SrSnTeSe (Pmm2) | r²SCAN+rVV10 shifted to the HSE06 gap | onset of direct absorption at 10 per μm: 1.46 eV | efficiency of an ideal solar cell 0.5 μm thick by direct absorption: 19.3 %
cesium cadmium bromide Cs6CdBr8 (Fm-3m) | r²SCAN+rVV10 shifted to the HSE06 gap | onset of direct absorption at 10 per μm: 5.24 eV | direct absorption at 589 nm: 0.00 per μm | efficiency of an ideal solar cell 0.5 μm thick by direct absorption: 0.0 %
rhodium zirconium oxide Rh2Zr2O7 (Fd-3m) | r²SCAN shifted to the HSE06 gap | onset of direct absorption at 10 per μm: 3.81 eV | direct absorption at 589 nm: 0.00 per μm | efficiency of an ideal solar cell 0.5 μm thick by direct absorption: 1.2 %
copper fluoride Cu2F5 (C2/c) | r²SCAN shifted to the HSE06 gap | onset of direct absorption at 10 per μm: 1.18 eV | efficiency of an ideal solar cell 0.5 μm thick by direct absorption: 32.4 %